Calculated properties

Formula & Symmetry & Case & Theory & Remark & Result \\
\hline
amorphous In-Ga oxide (In:Ga = 1:5) & - & Ga atom (neighbours O at 1.85, 1.85, 1.87 and 1.87 Å; nearest metal Ga at 3.07 Å; 2.13 Å from the defect) at an O vacancy (charge +2; the missing O was bonded to 3 Ga; nearest metals Ga at 1.6 Å, Ga at 2.0 Å, Ga at 2.1 Å, In at 2.9 Å and Ga at 3.6 Å) & r2SCAN ΔSCF & not checked against measurements; a learned potential made the glass; without the cell's charged background, about 0.2 eV higher per unit of positive charge & Ga 2p core-level shift (CLS) from the mean Ga binding energy in the pristine film 0.88 eV \\
ZrO$_{2}$ in the tetragonal P42/nmc phase with 6.25% tin substitution on the cation sublattice & - & clamped to the polar phase's (111) plane at 0% biaxial strain, in its own lowest orientation, one quasi-random Zr30Sn2O64 cell & r2SCAN+rVV10 & this method missed its lab check & mean static relative permittivity at constant strain 52.6; strain-clamped static relative permittivity normal to the film, c axis at about 55° to the normal 55.6; lowest principal clamped static permittivity ε^S 18.6; intermediate principal value of the clamped static dielectric tensor 63.8; highest principal static k value at fixed strain 75.4 \\
reaction TaH(NH2)Cp2* → Ta(NH2)Cp2* + H* on N-terminated ε-TaN(10-11) & - & - & optB88-vdW//rev-vdW-DF2 & this method puts whole depositions too far uphill; an adsorbate's ring lies on the surface, and has nearly left its metal & surface reaction energy ΔE, each adsorbate in its own cell -0.67 eV \\
cobalt monosilicide & P2$_{1}$3 & free-standing wire, 0.78 nm across and running along [100],, 20 atoms per repeat, as Co10Si10, 300 K, current along the wire & PBEsol on rescaled r2SCAN geometries & not checked against measurements; functionals differ widely on its moments; very sensitive to the Fermi level & Sharvin conductance at a Fermi-level offset of -0.2 eV 2.91 G₀; Sharvin conductance at a Fermi-level offset of -0.1 eV 2.04 G₀; Sharvin conductance at a Fermi-level offset of +0.2 eV 2.99 G₀ \\
N on O's site near the interface of amorphous HfO2 on amorphous In3GaZn2O8 & - & 6.4 Å into the amorphous In3GaZn2O8 from interface 1, at a site bonded to 1 Ga + 2 In + 1 Zn & HSE06 & one site in one model; includes a wider rearrangement of the stack; not converged with the cell's size; its depth differs with its charge; this method missed its lab check & defect effective U parameter centered on charge state +4 0.47 eV; defect effective U parameter centered on charge state +3 -0.40 eV \\
ruthenium & Fm$\bar{3}$m & under a constant hydrostatic pressure of 4 GPa, in tension along [111], other stresses relaxed, stress and strain counted from the hydrostatic state & r2SCAN & - & length of the most stretched Ru–Ru bond at 0% tensile strain 2.666 Å; length of the most stretched Ru–Ru bond at 1% tensile strain 2.682 Å; length of the most stretched Ru–Ru bond at 2.5% tensile strain 2.706 Å \\
alpha-quartz silica & - & Al substitutional on Si paired with the K interstitial, charge +1, spin 1/2, about C1 symmetry, nucleus: O with 1 Si at 1.67 Å and 1 Al at 1.79 Å, with the most spin & PBEsol on HSE06 geometries & HSE06, which gave the structure, may spread the hole too far & ¹⁷O A$_{iso}$ -23.1 MHz; anisotropic part b of the ¹⁷O hyperfine interaction (A∥ = a$_{iso}$ + 2b) -67.4 MHz; oxygen-17 quadrupole coupling constant (QCC) -5.29 MHz; spin-up minus spin-down electron count in the atom's Voronoi cell 0.433 electrons \\
reconstructed, initially bare β-Si$_{3}$N$_{4}$(0001) surface with 4.7 HF/nm² adsorbed & - & reaction HF(g) → HF(surface, split or whole), 1.50 nm² cell & (RPA+rSE)@PBEsol//r2SCAN+rVV10 & not checked against measurements; a rebuilt layer, which a real surface needn't reach; its edge-sharing tetrahedra may be unusually reactive & average reaction energy from zero to this coverage -3.96 eV \\
m-hafnium oxide & - & In substitutional on Hf paired with a Sc substitutional on Hf, charge -1, spin 1/2, about C1 symmetry, nucleus: O with 2 Hf at 2.05 to 2.07 Å and 1 Sc at 2.15 Å, 2.4 Å from the atom with the most spin & HSE06 & a lower, rearranged state exists & PAW-sphere p spin population of the atom 0.183 electrons \\
alpha-alumina & - & Ga substitutional on Al paired with a Zn substitutional on Al, charge 0, spin 1/2, about C1 symmetry, nucleus: Ga with 6 O at 1.89 to 2.09 Å, part of the defect, 4.26 Å from the atom with the most spin & DD-PBE0 on HSE06 geometries & HSE06, which gave the structure, may spread the hole too far & ⁶⁹Ga quadrupole coupling constant 9.37 MHz; spin-up minus spin-down electron count in the atom's Voronoi cell -0.001 electrons \\
antiparallel bilayer of CdI2-type CaCl2 in AbC CbA stacking & - & sites lettered from the bottom, anions in capitals & LDA & not checked against measurements & stacking energy with respect to AbC AcB 55.43 meV per unit cell; interlayer separation measured between the facing planes of atoms 3.538 Å \\
non-crystalline In$_{2}$O$_{3}$ & - & O atom (bonded to 4 In; 3.42 Å from the defect) at interstitial H (charge -1; as a hydroxyl; nearest metals In at 2.3 Å, In at 2.6 Å, In at 2.7 Å, In at 2.9 Å and In at 3.0 Å) & HSE06 on r2SCAN geometries & such values missed their lab check; a learned potential made the glass; metals trap two of the electrons, and in HSE06 such forms are almost never as stable as charge +1; includes a lasting rearrangement of the glass & C_Q (e²qQ/h) of ¹⁷O -2.39 MHz \\
AlN(10-10), with one OH on each top Al and one H on each top N & - & recoil ejection of NH from the surface, kick along the outward normal to the group NH as a whole, which has 3 N-Al bonds to the surface and whose N lies 2.25 Å below the highest atom, 0.93 nm² cell at 0 K, one trajectory after a recoil of 10.84 eV & r2SCAN molecular dynamics & - & NH kinetic energy perpendicular to the surface at 95.75 fs 0.15 eV; NH kinetic energy perpendicular to the surface at 124.25 fs 0.38 eV; NH kinetic energy perpendicular to the surface at 145.25 fs 0.43 eV \\
gaseous CoCp(CO)(py) & - & name: carbonyl(cyclopentadienyl)(pyridine)cobalt & ωB97M-V without VV10//ωB97X-D3(BJ) & not checked against measurements; a ground state's spin is unsure & isotropic static electronic polarizability 24.0 Å³ \\
saddle point for the gas-phase RuHCl$_{3}$ + H$_{2}$ → RuH$_{2}$Cl$_{2}$ + HCl protonolysis reaction & - & singlet path & ωB97X-D3(BJ) & - & H···Cl separation in the nascent bond 1.55 Å; H–Cl Mayer bond order (forming bond) 0.42 \\
non-crystalline In–Ga–Zn oxide with [In]:[Ga]:[Zn] = 2:1:1 & - & O atom (bonded to 2 In and 1 Ga; 3.85 Å from the defect) at an O vacancy holding one H (charge -1; as H on metal; the missing O was bonded to 1 Ga and 2 Zn; nearest metals Zn at 1.6 Å, Ga at 1.6 Å, Zn at 2.6 Å, Zn at 2.7 Å and Zn at 3.4 Å) & r2SCAN & not checked against measurements; a learned potential made the glass; it may ionize in a larger cell; metals trap two of the electrons, and in HSE06 such forms are almost never as stable as charge +1; without the cell's charged background, about 0.2 eV higher per unit of positive charge; with the core hole its sign may differ & initial-state ΔBE(O 1s) vs. the O mean in the defect-free film -0.18 eV; ΔE$_{B}$(O 1s, initial state) with respect to the same site in the defect-free cell -0.15 eV \\
Zr & P63/mmc & in tension along [2-1-10], other stresses relaxed & r2SCAN & - & relative change in volume ΔV/V$_{0}$ under 1% tensile strain 0.4 %; relative change in volume ΔV/V$_{0}$ under 2.5% tensile strain 1.0 %; relative change in volume ΔV/V$_{0}$ under 3.8% tensile strain 1.4 %; relative change in volume ΔV/V$_{0}$ under 4.4% tensile strain 1.5 %; relative change in volume ΔV/V$_{0}$ under 5% tensile strain 1.5 %; relative change in volume ΔV/V$_{0}$ under 5.3% tensile strain 1.5 % \\
bare amorphous InGaZnO4 & - & C atom (bonded to 3 H and N; one of 8 alike) of intact adsorbed Hf(NMe2)4, coverage 0.86 per nm² & r2SCAN ΔSCF on r2SCAN+rVV10 geometries & not checked against measurements; one small patch, and a learned potential made the glass; partly dissociated, with a bond stretched by over 18% & C 1s binding-energy shift relative to gas-phase Hf(NMe2)4 (C bonded to 3 H and N), averaged over 8 atoms of this kind 0.59 eV; initial-state contribution to the C 1s core-level binding-energy shift relative to C bonded to 3 H and N in gaseous Hf(NMe2)4, averaged over 8 such atoms 1.48 eV; final-state (screening) contribution to the C 1s core-level shift relative to C bonded to 3 H and N in gaseous Hf(NMe2)4, a mean over 8 such atoms -0.89 eV \\
hydroxylated w-ZnO(10$\bar{1}$0), 3.0 OH_t + 3.0 OH_b + 3.0 H$_{2}$O per nm² & - & W atom (in F5W; bonded to 5 F, and to O of the surface) of the adsorbed product of the step O-H* + WF6 → O-WF5* + HF, coverage 0.75 per nm² & HSE06 ΔSCF on r2SCAN+rVV10 geometries & not checked against measurements; the product may have lower forms; less sure, as electrons probably drifted into a level that the hole pulls down; less sure for a transition metal in a compound & tungsten 4f7/2 core-electron binding energy shift (ΔCEBE) from W bonded to 6 F in gaseous WF$_{6}$ -3.73 eV \\
V_O+H near the interface of the Hf$_{0.5}$Zr$_{0.5}$O$_{2}$/SiO$_{2}$/Si(001) stack & - & 0.1 Å into the amorphous Hf0.5Zr0.5O2 from interface 2, the first interface of SiO2 with Hf0.5Zr0.5O2 & TASK & one site in one model; one charge is only metastable; the passivant doesn't stay bonded at the defect; includes a wider rearrangement of the stack; its depth differs with its charge; the same calculation in HSE06 missed its lab check & E(+1/0) − E$_{V}$, with E$_{V}$ of Si 1.21 eV; E(+1/-1) − E$_{V}$, with E$_{V}$ of Si 1.05 eV \\
diamond (carbon) & - & Be substitutional paired with a C vacancy, net spin 0 μB at charge 0 and 1 μB at charge -1 & HSE06 & such energies were too low in their lab check & E$_{em}$^vert (e⁻ capture, initial q = 0) 3.15 eV; E$_{opt}$ (vertical), electron photoionization to the conduction band from charge -1 3.56 eV; vertical emission energy for radiative capture of a hole by the defect in charge state -1 1.74 eV; vertical valence-band-to-defect transition energy, initial charge 0 2.15 eV \\
the reaction RuCl4* → RuCl3* + Cl* on Ru/Si-terminated CsCl-type RuSi(110) precovered with 16.5 Ru per nm² & - & 0.97 nm² cell & RPBE//rev-vdW-DF2 & the program warned about an electronic state; an adsorbed state may be short-lived; it may split as it lands & E$_{a}$ from the adsorbed reactant 0.05 eV \\
second transition state in the aqueous cleavage of the Si-O bond of SiF3-OSn(OH)3 (a cluster model of a silicate of Sn) by acid hydrolysis with H3O⁺ & - & 3 further explicit waters, etchant at 1 mol/L, associative path; at this point: 2 H transfers & ωB97M-V/SMD//B3LYP-D4 & a structure keeps a stray imaginary mode & bond order (Wiberg) of the Si–O linkage to the departing fragment 0.63; charge of the central Si in Knizia's intrinsic atomic orbital scheme 2.01 e; q$_{IAO}$(leaving O) -0.93 e \\
glassy TeO$_{2}$ & - & reaction Te-O + NH3 → Te-NH2 + H-O of one molecule with one Te-O bond, at one 1.99 Å bond picked as typical, with the attacked Te bonded to 4 O, and the leaving O to 2 Te at an angle of 123° to the bond & PBE0-D3(BJ) on r2SCAN+rVV10 geometries & a learned potential made the glass & computed E$_{g}$(Γ) before the molecule arrives 4.59 eV; computed E$_{g}$ (supercell, Γ, pre-reaction complex) 4.38 eV \\